DFT results

Crystal  Space group  System  Theory  Result
CoNiPdInSb  #26  m/n superlattice, m = 2, n = 2  PET-OMat-S (machine-learned potential)  shear modulus (VRH average) 44.73 GPa; E_Hill 119.8 GPa; Hill-averaged Poisson ratio 0.339; longitudinal sound speed in the polycrystalline material 4.490 km/s; v_t (polycrystal) 2.216 km/s; Debye characteristic temperature from elastic data 289.2 K
MgCuAgSnTe4  P222  1 + 1 superlattice  PET-MAD-S 1.6 (machine-learned potential)  shear modulus (VRH average) 14.83 GPa; E_Hill 39.84 GPa; ω_max(Γ) of the simulation cell 265.2 cm-1; Hill-averaged Poisson ratio 0.344; longitudinal sound speed in the polycrystalline material 3.399 km/s; v_t (polycrystal) 1.659 km/s
FeCo4Pd3  #139  -  EAM (force field)  shear modulus (VRH average) 57.34 GPa; E_Hill 155.4 GPa; elastic modulus C11 227.8 GPa; elastic modulus C12 155.8 GPa; elastic modulus C13 161.1 GPa; elastic modulus C33 203.3 GPa
LuScMn2Ru2Ge4  #21  -  MACE-MPA-0 (machine-learned potential)  shear modulus (VRH average) 45.51 GPa; E_Hill 122.3 GPa; ω_max(Γ) of the simulation cell 300.6 cm-1; Hill-averaged Poisson ratio 0.344; longitudinal sound speed in the polycrystalline material 4.847 km/s; v_t (polycrystal) 2.365 km/s
CeSnO4  #166  m/n superlattice, m = 2, n = 2  HSE  shear modulus (VRH average) 67.75 GPa; E_Hill 183.7 GPa; Hill-averaged Poisson ratio 0.356; longitudinal sound speed in the polycrystalline material 6.370 km/s; v_t (polycrystal) 3.013 km/s; Debye characteristic temperature from elastic data 441.2 K
Ag2AlGaO4  #166  m/n superlattice, m = 1, n = 1  GGA-PBEsol  shear modulus (VRH average) 56.02 GPa; E_Hill 150.8 GPa; elastic modulus C11 270.7 GPa; elastic modulus C12 88.90 GPa; elastic modulus C13 80.04 GPa; elastic modulus C33 467.3 GPa
Ca2Ir2In  #71  -  PET-OMAD-S (machine-learned potential)  shear modulus (VRH average) 36.76 GPa; E_Hill 96.81 GPa; Hill-averaged Poisson ratio 0.317; longitudinal sound speed in the polycrystalline material 3.919 km/s; v_t (polycrystal) 2.030 km/s; Debye characteristic temperature from elastic data 243.1 K
Zr8TeSe2S  #10  m/n superlattice, m = 2, n = 2  SevenNet-0 (machine-learned potential)  shear modulus (VRH average) 29.83 GPa; E_Hill 81.96 GPa; Hill-averaged Poisson ratio 0.374; longitudinal sound speed in the polycrystalline material 4.761 km/s; v_t (polycrystal) 2.136 km/s; Debye characteristic temperature from elastic data 255.3 K
Au3GaSe4  #121  -  PET-OMat-S (machine-learned potential)  shear modulus (VRH average) 13.97 GPa; E_Hill 39.08 GPa; elastic modulus C11 73.73 GPa; elastic modulus C12 60.49 GPa; elastic modulus C13 59.42 GPa; elastic modulus C33 76.14 GPa
zincblende Si0.5Ge0.5  #216  -  WC  shear modulus (VRH average) 56.36 GPa; E_Hill 137.5 GPa; elastic modulus C11 137.9 GPa; elastic modulus C12 53.80 GPa; elastic modulus C44 68.56 GPa; Hill-averaged Poisson ratio 0.220
ZrNi2Ge2  I4/mmm  -  SevenNet-l3i5 (machine-learned potential)  shear modulus (VRH average) 33.34 GPa; E_Hill 93.21 GPa; elastic modulus C11 176.2 GPa; elastic modulus C12 132.1 GPa; elastic modulus C13 136.6 GPa; elastic modulus C33 219.5 GPa
VPd2  Immm  -  PET-MAD-S 1.6 (machine-learned potential)  shear modulus (VRH average) 78.69 GPa; E_Hill 206.7 GPa; Hill-averaged Poisson ratio 0.313; longitudinal sound speed in the polycrystalline material 5.283 km/s; v_t (polycrystal) 2.756 km/s; Debye characteristic temperature from elastic data 380.1 K